Simulation summary

compound	symmetry	case	experimental value	functional	remark	E_surf [J m-2]
(112̄0)-oriented SrCaO₂ surface	P6̄m2	8.5 Å film	-	r²SCAN+rVV10	doubtful: it includes the strain energy of another functional's geometry	1.42
Mo (molybdenum)	Im3̄m	(001) face, 9.4 Å film	Mo (bcc, Im-3m): mean surface energy = 2.2 J/m²	EAM (force field)	-	2.47
AuGaAl	R-3m	(11-20) surface, 8.5 Å film	-	PET-MAD-S 1.6 (machine-learned potential)	-	1.08
Co (cobalt)	Fd3̄m	(111) face, 13.2 Å film	Co (phase not stated): mean surface energy = 1.95 J/m² (at melting point)	GGA-PBE	-	2.38